| Formula | Case | Method | Remark | Theoretical intrinsic coercivity from the steepest slope of the polarization-reversal path, forward [MV/cm] | E_c,int from the path's maximum slope, backward direction [MV/cm] |
|---|---|---|---|---|---|
| HfO2:(Ta,N) in the polar Pca2₁ phase, 3.12% cation-site Ta and 1.56% anion-site N | zero external stress, single Hf31TaO63N SQS cell, concerted ferroelectric switching via tetragonal geometry | r2SCAN | the same calculation in r2SCAN+rVV10 missed its lab check; real films switch at far lower fields | 18.2 | 19.3 |
| polar orthorhombic (Pca21) HfO2 with Gd on 6.25% of the cation sites, Ce on 3.12% of the cation sites and compensating vacancies on 1.56% of the O sites | stress-free, one quasi-random Hf29Gd2CeO63 cell, uniform polarization reversal through the tetragonal structure | r²SCAN+rVV10 | this method missed its lab check; real films switch at far lower fields | 14.2 | 10.3 |